{"formula": "La2SnN (lanthanum tin nitride)", "sg": "R-3m, no. 166", "xc": "HSE06", "calculated band gap [eV]": 0.0}